DFT results

Q: What does HISS give for CrCu3Se4 (P-43m)?
A: The density of states within about 0.4 eV of the Fermi level is 0.308 states/eV per atom, the spin polarisation near the Fermi level is 78.01 % and the largest spin moment on one atom is 2.764 μB.

Q: What does HISS give for NbNi2Si2 (Fmmm)?
A: The density of states within about 0.4 eV of the Fermi level is 0.283 states/eV per atom.